DFT results

Within r2SCAN, Ga-substituted m-phase ZrO2 (P21/c) with a Ga cation fraction of 6.25% and a compensating O-vacancy fraction of 1.56% (polar-phase (001) in-plane lattice, ε∥ = +3%, this phase in its lowest-energy epitaxial orientation, single quasirandom Zr30Ga2O63 supercell) (remark: not checked against measurements) is found to have a mean static permittivity (at fixed strain) of 20.1, a static permittivity normal to the film (at fixed strain, with its long axis in the film's plane and its twofold axis in the film's plane) of 21.9, a mean optical permittivity of 4.76, a lowest principal static permittivity (at fixed strain) of 17.1, a middle principal static permittivity (at fixed strain) of 20.7 and a highest principal static permittivity (at fixed strain) of 22.3.